Mn2Fe2CoNi3 [P4mm], +3% equibiaxial strain in (001) / GGA-PBEsol / out-of-plane strain ε⊥ for the (001) orientation -2.703 %
Rb3Na2Br5 [I4/mmm], +3% equibiaxial strain in (001) / GGA-PBE / out-of-plane strain ε⊥ for the (001) orientation -1.027 %
NaCuO [I4/mmm], +2% equibiaxial strain in (001) / GGA-PBEsol / out-of-plane strain ε⊥ for the (001) orientation -1.043 %
LaLuAl2O6 [I-42m], +2% biaxial strain in the (001) plane / r²SCAN / out-of-plane strain ε⊥ for the (001) orientation -1.427 %
gamma-Nb4N3, +1% equibiaxial strain in (001) / GGA-PBEsol / out-of-plane strain ε⊥ for the (001) orientation -0.413 %
InPS2Te2 [C2], -3% equibiaxial strain in (001) / PBE+D3(BJ) / out-of-plane strain ε⊥ for the (001) orientation 2.637 %
In3PSb2 [I-4m2], +0.5% biaxial strain in the (001) plane / GGA-PBE / out-of-plane strain ε⊥ for the (001) orientation -0.519 %
Sr2FeO3F [P4/nmm], -0.5% equibiaxial strain in (001) / GGA-PBE / out-of-plane strain ε⊥ for the (001) orientation 0.382 %
LaCo2B2 [I4/mmm], -0.8% equibiaxial strain in (001) / r²SCAN / out-of-plane strain ε⊥ for the (001) orientation 0.680 %
ThIr2Si2 [P4/nmm], +1.5% equibiaxial strain in (001) / r²SCAN / out-of-plane strain ε⊥ for the (001) orientation -1.448 %
Ga7AlP8 [P-4m2], +2.4% biaxial strain in the (001) plane / GGA-PBEsol / out-of-plane strain ε⊥ for the (001) orientation -2.232 %
NbP [I4_1md], +0.5% equibiaxial strain in (001) / GGA-PBEsol / out-of-plane strain ε⊥ for the (001) orientation -0.545 %